Ca₂ZrN₂ (R3̄m, #166); r2SCAN+rVV10, for the best-conducting or the mean polarisation; energy of the lowest plasmon for the best-conducting or the mean polarisation 2.17 eV
Na₆Cu₃Ti₂GeO₁₂ (Pc, #7); r2SCAN+U, with HSE06's ε∞; highest vibration at Γ, with the longitudinal shift 822 cm⁻¹; static birefringence 0.4
SbBrF₂ (P2₁, #4); r2SCAN+D4; density 4.23 g/cm³; energy above competing phases 31 meV/atom
Cu₂NiSnO₄ (P2/c, #13), temperature: 300; Boltzmann equation in PET-OMat, on a structure that the potential relaxed and DFT didn't; mean lattice thermal conductivity at 300 K by the Boltzmann equation in a learned potential 13.21 W/(m K); lattice thermal conductivity in its best direction at 300 K by the Boltzmann equation in a learned potential 22.11 W/(m K); lattice thermal conductivity in its worst direction at 300 K by the Boltzmann equation in a learned potential 7.74 W/(m K); ratio of the best direction's lattice thermal conductivity to the worst's at 300 K by the Boltzmann equation in a learned potential 2.86; mean lattice thermal conductivity with one isotope of each element at 300 K by the Boltzmann equation in a learned potential 13.51 W/(m K); mean width of the phonons, as a share of their frequency, at 300 K by the Boltzmann equation in a learned potential 1.92 %
B₂AsP (100) surface (I4̄2d, #122); DFT (r2SCAN); ionization potential 5.26 eV
PrNdTe₂ (P4/mmm, #123); r2SCAN+rVV10; width of the hyperbolic range of photon energy 0.00 eV; chroma C* 26; lightness L* 49; redness a* 25; yellowness b* 9; least plasma energy over polarisations 5.78 eV
LiC₅ (Cmmm, #65); DFT (r2SCAN); density 2.21 g/cm³; energy above competing phases 36 meV/atom; cohesive energy 6.60 eV/atom; states at Fermi level 0.16 per eV per atom
TlPb₆BiNiSi₆O₂₁ (R3c, #161); DFT (r2SCAN); formation energy -2.14 eV/atom
TaPtGa (F-43m); DFT (r2SCAN); magnetic moment 0.00 μB/atom
WRuOs (Cmcm), (001) surface; DFT (r2SCAN); surface energy 2.73 J/m2
In₂Pb₂Bi₂Te (R3̄m, #166); r2SCAN, from the optical spectrum; plasma energy of the free electrons 4.07 eV
TlV3O9 (C2/m); r2SCAN+rVV10; density 5.32 g/cm³; cohesive energy 5.47 eV/atom